First-principles data

compound	symmetry	case	expt.	method	remark	result
Nb₄InGeN₂	P-6m2, no. 187	-	-	HSE06	-	computed bandgap 0.00 eV
InGa4AsSb4	R3m	-	-	HSE06	-	computed bandgap 0.00 eV
Rb2Ag2SeTe	P-6m2	-3% biaxial strain in the (10-10) plane, other dimensions held	-	PBEsol	-	E(ε) − E(0) 12.27 meV atom⁻¹; mean in-plane stress (negative in compression) -2.246 GPa
Mg₂KInS₄	I-42m, no. 121	on the lattice of Mg2AgInS4	-	HSE06	-	computed minimum direct band gap 3.892 eV
Ba3HfSnPbO9	P3m1	-	-	PBEsol	doubtful	mh* (harmonic average over directions) 1.125 m0
Zn₃Ag₅Al₄	Cm, no. 8	-	-	r2SCAN	-	isotropic aggregate VS 2.567 km s⁻¹; elastic-constant Debye temperature TD 339.9 K
SrPtGa₃	I4mm, no. 107	-	-	PBEsol	without LO-TO splitting	highest Γ-point phonon frequency 207 cm-1
Ca₂FeCo₃Si₂P₂	C2, no. 5	-1.2% biaxial strain in the (001) plane	-	mTASK	-	electronic DOS in a window of about ±0.2 eV centered on the Fermi energy 0.402 states/eV per atom
Sb2Se	P4/nmm	-	-	rev-vdW-DF2	without LO-TO splitting	highest Γ-point phonon frequency 143 cm-1
Zr₂Nb₂Pd	I4/mmm, no. 139	-	-	PBEsol	-	volume 18.5 Å³ per atom
cesium nitrite	Amm2, no. 38	-	CsNO2 (cubic, Pm-3m): formation enthalpy = -369.4 kJ/mol, or -0.9571 eV/atom (298 K)	r2SCAN	-	heat of formation -1.00 eV per atom
Zr₂NbIr	Ama2, no. 40	on the lattice of Ta2NbIr	-	r2SCAN	-	room-temperature resistivity 43.8 μΩ cm